Calculated properties

At the ωB97M-V/SMD//B3LYP-D4 with 12 explicit outer waters level, the aqueous equilibrium [Cd(C6H4O2)(H2O)3] + C6H4O2²⁻ ⇌ [Cd(C6H4O2)2(H2O)2]²⁻ + H2O (ligand, in any protonation state: catecholate) (remark: this method missed its lab check; the method's mean absolute error on like measurements is 2.5 log units) shows a log₁₀ K_bind (25 °C) of 6.9 and a standard molar Gibbs energy of reaction at 25 °C of -39.3 kJ/mol.

According to DLPNO-CCSD(T)/CBS//B3LYP-D4 plus ωB97M-V/SMD solvation with no outer waters, the aqueous reaction of [Ag(C3H4N2)(H2O)2]⁺ with C3H4N2 to form [Ag(C3H4N2)2]⁺ and 2 H2O (ligand, in any protonation state: imidazole) (remark: the same calculation in ωB97M-V/SMD missed its lab check; the method's mean absolute error on like measurements is 9.5 log units) has a log₁₀ K_bind (25 °C) of 8.1.

At the ωB97M-V/SMD//B3LYP-D4 with 12 explicit outer waters plus a DLPNO-CCSD(T) correction found without them level, the formation of [GaI2(H2O)4]⁺ from [GaI(H2O)5]²⁺ and I⁻ in water with loss of H2O (remark: the same calculation in ωB97M-V/SMD missed its lab check; the method's mean absolute error on like measurements is 2.3 log units) shows a log₁₀ K_bind (25 °C) of -4.1.

According to r2SCAN-D4/SMD//B3LYP-D4 with no outer waters, the ligand substitution [Ir(H2O)6]³⁺ + C5H7O2⁻ → [Ir(C5H7O2)(H2O)4]²⁺ + 2 H2O in water (ligand, in any protonation state: acetylacetonate) (remark: the same calculation in ωB97M-V/SMD missed its lab check; the method's mean absolute error on like measurements is 10.1 log units) has a log₁₀ K_bind (25 °C) of 31.2.